* single aluminum adatom on bare TiN(111) ending in Ti: rev-vdW-DF2 (remark: the program warned about an electronic state) closest Ti separation at the diffusion saddle point (lowest-barrier hop) 2.60 angstrom, adatom z coordinate at the saddle point of the easiest hop, with the clean surface's topmost atom at z = 0 2.07 angstrom, Bader charge at the saddle point of the lowest-barrier hop -0.42 e, absolute Hirshfeld spin moment of the adatom at the saddle point of the easiest hop 0.02 μB